Simulation summary

crystal, space group, system, functional, result
mercury magnesium sulfide (HgMg2S3), P6_3mc, -, DFT-PBE, unit-cell parameter a 4.102 Å; lattice parameter c 20.03 Å; D_calc 3.930 g/cm³; mean NN distance 2.487 Å
As3Se2S, P-3m1, external pressure of 5 GPa, DFT-PBEsol, unit-cell parameter a 3.971 Å; lattice parameter c 8.192 Å; D_calc 6.157 g/cm³; mean NN distance 2.652 Å; minimum distance from S to its nearest neighbors 2.606 Å; longest S–X distance (X = first-shell neighbor) 2.606 Å